Calculated properties

alpha-CF4 (C2/c, monoclinic), at 2 gigapascals by HSE06+D3 => mean nearest-neighbour distance 1.324 Å, minimum first-shell distance around F 1.323 Å, distance from F to its farthest first-shell neighbor 1.324 Å
CuRh2Zr (Fm-3m, cubic), same cell size and shape as NbRh2Cu by r²SCAN => mean nearest-neighbour distance 2.642 Å, average of the 8 shortest interatomic distances from the Zr site 2.642 Å
AlHf2C (R3m, rhombohedral), same cell size and shape as Hf2GaC by r²SCAN => mean nearest-neighbour distance 2.427 Å, average of the 13 shortest interatomic distances from the Al site 3.147 Å
Na2RbP (R-3m, rhombohedral), same cell size and shape as RbNa2As by HSE => mean nearest-neighbour distance 3.086 Å, average of the 6 shortest interatomic distances from the P site 2.964 Å
Lu2BaAs2 (I4/mmm, tetragonal), same cell size and shape as BaSc2As2 by r²SCAN => mean nearest-neighbour distance 2.950 Å, average of the 4 shortest interatomic distances from the Lu site 2.789 Å
AlGaCaS4 (P4/nbm, tetragonal), same cell size and shape as SrGaAlS4 by HSE => mean nearest-neighbour distance 2.388 Å, average of the 8 shortest interatomic distances from the Ca site 3.150 Å
HfZr3N2 (Amm2, orthorhombic), same cell size and shape as Zr3TiN2 by r²SCAN => mean nearest-neighbour distance 2.199 Å, average of the 3 shortest interatomic distances from the Hf site 2.173 Å
Nb2ZrC2 (R-3m, rhombohedral), same cell size and shape as TaNb2C2 by r²SCAN => mean nearest-neighbour distance 2.182 Å, average of the 6 shortest interatomic distances from the Zr site 2.302 Å
HgCd4Te5 (R3m, rhombohedral), sheared by +4.5% between the [11-20] and [0001] axes by r²SCAN => mean nearest-neighbour distance 2.834 Å, minimum first-shell distance around Hg 2.838 Å, distance from Hg to its farthest first-shell neighbor 2.852 Å
WSc6O12 (R-3, rhombohedral), same cell size and shape as Ti6WO12 by r²SCAN => mean nearest-neighbour distance 1.957 Å, average of the 6 shortest interatomic distances from the Sc site 2.067 Å
GaCd2CuSe4 (I-4, tetragonal), -3.6% biaxial (110) strain at constant perpendicular cell length by HSE => mean nearest-neighbour distance 2.432 Å, minimum first-shell distance around Ga 2.378 Å, distance from Ga to its farthest first-shell neighbor 2.388 Å
cinnabar (HgS) (P3221, trigonal), +3% biaxial (0001) strain at constant perpendicular cell length by r²SCAN+D3(BJ) => mean nearest-neighbour distance 2.378 Å, minimum first-shell distance around S 2.378 Å, distance from S to its farthest first-shell neighbor 2.378 Å